First-principles data

Within r²SCAN+rVV10, the short-circuited TiN(111)/wz-Al$_{0.67}$Sc$_{0.33}$N(0001)/TiN(111) heterostructure with each electrode terminated by its Ti plane (8 cation planes thick, ordered alloy with zigzag chains of the rarer cation, rock-salt TiN strained to fit the film, abrupt single-domain model, with 1/3 N removed and 1/3 O added for each outermost cation at its top interface, polarized away from the top interface, planes counted from the interface that the polarization points away from) (remark: not checked against measurements; the electrode is strained by up to 5.6%) is found to have an avg. cation Bader charge, cation plane no. 1 of 2.14 e, an avg. cation Bader charge, cation plane no. 2 of 2.23 e, an avg. cation Bader charge, cation plane no. 3 of 2.23 e, an avg. cation Bader charge, cation plane no. 4 of 2.23 e, an avg. cation Bader charge, cation plane no. 5 of 2.23 e and an avg. cation Bader charge, cation plane no. 6 of 2.23 e.

The reaction Si-O + H2 → Si-H + H-O of one molecule with one Si-O bond in vitreous ZrSiO$_{4}$ (at one 1.59 Å bond of the attacked SiO4 unit, selected for low transition-state energy, the leaving O bridging 1 Si and 1 Zr at an angle of 126°) was studied in r²SCAN+rVV10 (remark: a learned potential made the glass), where its zero-point vibrational energy correction for the pre-reactive complex with respect to the separated molecule and glass equals 0.13 eV.

an O vacancy with added 2 F near the interface of SiO2 on the polar faces of 4H-SiC (2.6 Å into the amorphous SiO2 from interface 1, the Si face, (0001), of 4H-SiC against SiO2) was studied in HSE (remark: one site in one model; not checked against measurements), where its binding energy (positive if bound) relative to 2 separate atoms of interstitial F 3.2 Å into the amorphous SiO2 (Fermi level at the VBM of 4H-SiC) equals 7.66 eV, its binding energy (positive if bound) relative to 2 separate atoms of interstitial F 3.2 Å into the amorphous SiO2 (Fermi level at mid-gap of 4H-SiC) equals 6.13 eV and its binding energy (positive if bound) relative to 2 separate atoms of interstitial F 3.2 Å into the amorphous SiO2 (Fermi level at the CBM of 4H-SiC) equals 3.00 eV.

The reaction H* + H* → H2(g) (recombinative desorption) at two bonded surface atoms (In-H and N-H) on otherwise clean InN(10-10) (1.61 nm² cell) was studied in RPBE//r²SCAN+rVV10 (remark: not checked against measurements), where its E$_{rxn}$ to fully separated products equals 1.62 eV, its energy of reaction to the adsorbed products (desorption not included) equals 1.66 eV and its energy needed to release the adsorbed product into the gas phase equals -0.04 eV.